## K1 La1 S1 Se1 in R3m, #160
PET-MAD-S 1.6 (machine-learned potential) results
formation energy per atom: -2.2 eV/atom

## Cr5MnRh6 in Cmmm
GGA-PBEsol results
remark: not the ground state; doubtful
cell volume per atom: 13 A^3/atom

## N1 Ti3 Zn3 in Fd-3m, #227, vanadium substituting for Ti, sublattice concentration 1/12
GGA-PBEsol results
DOS within ~0.4 eV of E_F: 0.691 states/eV per atom

## As1 In2 P1 in Pmn21, #31, Ge substituting for In (next to 4 As), sublattice concentration 1/16
PBEsol+D3(BJ) results
remark: doubtful: it includes the strain energy of another functional's geometry
substitution energy E_sub: 0.8 eV

## Ag1 Au2 Mg2 in P4/mbm, #127
r²SCAN results
unit cell dimension a: 7.517 Å
lattice constant c: 3.259 Å

## (110) Cr1 N5 Ti2 Zr2 surface in I4/mmm, #139, d_slab = 4.4 Å
r²SCAN results
spin polarization near E_F: -1.87 %
maximum site-projected spin moment: 3.007 μB

## Ba1 Ge2 Pd1 Si1 in I4mm, #107
GGA-PBEsol results
bulk modulus: 84 GPa

## C1 Mn6 N2 in P-31m, #162, P substituting for N, sublattice concentration 1/6
PBEsol+DMFT results
largest persistent d-electron local moment in the paramagnet: 2.618 μB
maximum short-time (τ = 0) d-shell moment: 3.063 μB

## Al4 Mg1 O8 Zn1 in R3m, #160, S substituting for O (next to 2 Al, 1 Mg and 1 Zn), sublattice concentration 1/16
MS0 results
calculated maximum bandgap in the neighbourhood of the Fermi energy: 2.849 eV
calculated electronic gap between occupied and empty levels: 2.849 eV

## (110) Mg1 Rh1 Ru1 Si1 surface in F-43m, #216, d_slab = 6.3 Å
AM05 results
remark: doubtful
DOS within ~0.2 eV of E_F: 0.715 states/eV per atom

## Pb3 S4 Se1 Sn2 in C2, #5, Cu substituting for Pb (site 3 of 3), sublattice concentration 1/15
PET-MAD-S 1.6 (machine-learned potential) results
substitution energy E_sub: 1.0 eV

## Ni4AuS8 in F-43m, neutral Au-on-Ni antisite, 26-atom cell
HSEsol results
DOS within ~0.4 eV of E_F: 0.407 states/eV per atom

## Ni2 Pt1, (010)-oriented film, roughly 11 angstroms thick
HSE results
remark: doubtful: the cells may be in different spin or electronic states, so their differences needn't come from the stated change
DOS within ~0.2 eV of E_F: 0.216 states/eV per atom
spin polarization near E_F: -7.63 %
maximum site-projected spin moment: 1.236 μB

## Ge1 Ni2 V1, (010)-oriented film, thickness ≈ 8 Å, indices referred to the ordered cell, Co substituted for the outermost Ni
GGA-PBEsol results
workfunction: 4.7 eV

## (0001) Mg3 Zr4 surface in P63/m, #176, d_slab = 12.4 Å
HSE results
calculated bandgap: 0.0 eV

## VW3 in Immm
HSEsol results
cell volume per atom: 15 A^3/atom

## Mg3Zn2 in C2/m, Cd substituting for Zn, 1 in 12
HISS results
DOS within ~0.4 eV of E_F: 0.254 states/eV per atom

## As6 Bi1 K3 Se12 in P-3, #147, neutral Se self-interstitial, vs. pure elements, 44 atoms/cell
LAK results
remark: doubtful: it includes the strain energy of another functional's geometry
E_f: 1.0 eV

## 4Hb-TaSe2
r2SCAN+D3(BJ) results
DOS within ~0.4 eV of E_F: 0.530 states/eV per atom

## Al1 Ca1 Cu2, (11-20)-oriented film, roughly 10 Å in thickness, outermost Al sites occupied by Si
HSEsol results
calculated bandgap: 0.0 eV

## (10-10) Br3 In1 Sn1 surface in R-3, #148, d_slab = 8.9 Å
optPBE-vdW results
remark: doubtful: it includes the strain energy of another functional's geometry
specific surface energy: 0.2 J m-2

## (110) O4 Sn1 V1 surface in I41md, #109, d_slab = 9.2 Å
GGA-PBEsol results
total magnetic moment per atom: 0.1 μB/atom

## SrCaNiZn in R3m, (11-20) surface, 4.2 Å film
AM05 results
DOS within ~0.2 eV of E_F: 0.417 states/eV per atom

## Ba1 Cu1 Sn1 in P-6m2, #187, neutral Sn self-interstitial, vs. pure elements, 24 atoms/cell
PET-OMat-S (machine-learned potential) results
E_f: 0.1 eV

## Na2CdSnS4 in I-4, (100) surface, 16.1 Å film
r²SCAN results
calculated bandgap: 2.3 eV

## Ge2 Si5 Sn5 in P1, #1, Tl substituting for Sn (site 1 of 5), sublattice concentration 1/10
revTPSS results
remark: doubtful: it includes the strain energy of another functional's geometry
substitution energy E_sub: 0.9 eV

## (010) Ga3 N1 P2 surface in Imm2, #44, d_slab = 10.9 Å
r²SCAN results
specific surface energy: 0.9 J m-2

## Cu1 Ge2 Zr1 in P4/nmm, #129, As substituting for Ge (4-fold site), sublattice concentration 1/16
HSEsol results
DOS within ~0.4 eV of E_F: 0.258 states/eV per atom

## F4 K2 O2 Ru1 in C2/m, #12, neutral vacant K site, 36-site supercell
r²SCAN results
mean outward displacement of first-shell atoms from the defect site: 0.045 Å
largest host-atom relaxation distance: 0.290 Å

## Ag1 Al7 Pt5 Ru2 in Cm, #8, Ge substituting for Al (site 4 of 7), sublattice concentration 1/21
OFR2 results
remark: doubtful: it includes the strain energy of another functional's geometry
substitution energy E_sub: 0.6 eV

## LaScZn2 in P4/mmm, neutral Sc vacancy, 32-atom cell, from the pure elements
MACE-MPA-0 (machine-learned potential) results
E_f: 1.8 eV

## Cd5 Se5 Te1 Zn1 in Pmm2, #25, In substituting for Cd (site 5 of 5), sublattice concentration 1/10
HSE results
remark: doubtful: a missing or small moment may come from starting with too little spin, or none
total magnetization of the cell: 0.000 μB
maximum site-projected spin moment: 0.000 μB